formula	symmetry	case	method	remark	result
GaP	F-43m	recoiling P atom, bonded to 4 Ga, 144-atom cell at 0 K, kicked about 3° off [110], 33° from pointing at a bonded neighbour, on a line that passes 0.2 Å from the P atom 3.9 Å ahead, one trajectory after a recoil of 15.7 eV	HSE06 on r2SCAN geometries	not checked against measurements	maximum potential energy along the trajectory relative to the perfect crystal 13.44 eV
amorphous In-Ga-O with In:Ga = 3:1	-	O atom (bonded to 3 In and 1 Ga; 2.95 Å from the defect) at an O vacancy (charge +2; the missing O was bonded to 2 In and 2 Ga; nearest metals Ga at 2.3 Å, In at 2.3 Å, Ga at 2.4 Å, In at 2.6 Å and Ga at 3.4 Å)	LAK on r2SCAN geometries	such values missed their lab check; a learned potential made the glass; includes a lasting rearrangement of the glass	NQCC C_Q for ¹⁷O 3.02 MHz
monoclinic ZrO2	P21/c	Hf_Zr–Al_Zr pair, charge 0, spin 1/2, about C1 symmetry, nucleus: Hf with 7 O at 2.04 to 2.27 Å, part of the defect, 5.68 Å from the atom with the most spin	HSE06	a lower, rearranged state exists; the isotropic part lacks core polarization	principal component of A(¹⁷⁷Hf) with the smallest absolute value -0.01 MHz; principal component of A(¹⁷⁷Hf) with the second-largest magnitude -0.04 MHz; ¹⁷⁷Hf principal hyperfine coupling constant (largest in magnitude) -0.06 MHz
w-AlN	-	H_i–C_N pair, charge +1, Cs symmetry, local vibrational mode: the 2nd highest of 2, a bend or wag of H across its bond to C	PBEsol at r2SCAN's lattice	may lie within the host's longitudinal optical band	wave number within the harmonic approximation 890 cm^-1